Simulation summary

crystal  case  theory  remark  result
isolated slab with 6 metal-atom layers built from bulk non-polar Pbcn HfO2 in the (001) orientation  indexed on a 4.9 × 5.7 × 5.2 Å cell, with 2 H2O taken up on each face per 28 Å² cell  HSE06 on r2SCAN+rVV10 geometries  not checked against measurements; sensitive to the arrangement of H; the k-mesh can miss a band edge  ionisation energy (mean of both faces) 7.87 eV; electron affinity (mean of both faces) 1.44 eV; calculated band gap (counting any surface states) 6.43 eV
antipolar Pbca Hf0.5Zr0.5O2 (001) slab in vacuum (6 cation layers)  indexed on a 10.0 × 5.2 × 5.1 Å cell, Hf and Zr in alternate planes, with 2 H2O taken up on each face per 53 Å² cell  one-shot HSE06 on r2SCAN+rVV10 orbitals and geometries  this method missed its lab check; sensitive to the arrangement of H; the k-mesh can miss a band edge  ionisation energy (from the bulk band edge, mean of both faces) 7.24 eV
a free-standing (100) film of 6 cation layers cut from polar orthorhombic (Pca21) ZrO2  polar axis c, with 1 × (O replaced by NH) on each face per 26 Å² cell  one-shot HSE06 on r2SCAN+rVV10 orbitals and geometries  this method missed its lab check; sensitive to the arrangement of H; the k-mesh can miss a band edge  ionisation energy (from the bulk band edge, mean of both faces) 7.51 eV